CoPS (Pmn2_1) / mBJ / calculated smallest direct gap: 1.449 eV
C4Cl4S3 (P-1) / CAM-B3LYP / calculated smallest direct gap: 6.119 eV
Ba3SrGe2O6 (P-3m1), -1% biaxial strain in the (10-10) plane / B1WC / calculated smallest direct gap: 3.225 eV
Pt2S6Ti (R-3), at 3 GPa / rev-vdW-DF2 / calculated smallest direct gap: 0.475 eV
CaO6PbSn2 (Pmm2) / r2SCAN / calculated smallest direct gap: 3.072 eV
BMgN3Sr2 (P4/mmm) / r2SCAN / calculated smallest direct gap: 1.251 eV
Mg3Pb2S4Se (R3m) / HSE06 / calculated smallest direct gap: 1.808 eV
AlBiSe (Pnma), in the AlBiTe lattice / GW (G₀W₀@HSE06) / calculated smallest direct gap: 1.992 eV / median energy of the optical transitions: 4.591 eV